DFT results

crystal	case	theory	remark	result
NH$_{3}$/β-Mo$_{2}$N(001) (clean surface)	intact molecule, surface coverage 0.69 nm^-2	RPBE	the surface is metastable, as it has a lower form	shortest bond from adsorbate N to surface Mo 2.33 Å
CH$_{3}$NH/Mo(321) adsorption system	-	rev-vdW-DF2	-	shortest bond from adsorbate N to surface Mo 2.14 Å; C-H bond length within the adsorbate 1.10 Å; C-N bond length within the adsorbate 1.48 Å; N-H bond length within the adsorbate 1.03 Å
NH2 adsorbed on bare α-MoO3(010)	coverage 0.77 per nm², intact	r2SCAN+rVV10	-	shortest bond from adsorbate N to surface Mo 2.08 Å; shortest bond from adsorbate N to surface O 1.37 Å; largest change in N-H bond length on adsorption -0.006 Å
HN(CH$_{3}$)$_{2}$–MoSi$_{2}$(110) adsorption system (tetragonal substrate, molybdenum/silicon surface termination)	-	rev-vdW-DF2	-	shortest bond from adsorbate N to surface Mo 2.38 Å; C-N bond length within the adsorbate 1.48 Å
NH$_{3}$ on Si-terminated Mo$_{5}$Si$_{3}$(110)	-	rev-vdW-DF2	-	shortest bond from adsorbate N to surface Mo 2.31 Å; N-H bond length within the adsorbate 1.03 Å
SiFN(CH3)2 adsorbed on Si-terminated Mo3Si(110)	-	rev-vdW-DF2	-	shortest bond from adsorbate N to surface Mo 2.37 Å; shortest bond from adsorbate Si to surface Si 2.37 Å; shortest bond from adsorbate Si to surface Mo 2.46 Å; longest C-N bond length within the adsorbate 1.49 Å; N-Si bond length within the adsorbate 1.83 Å; Si-F bond length within the adsorbate 1.63 Å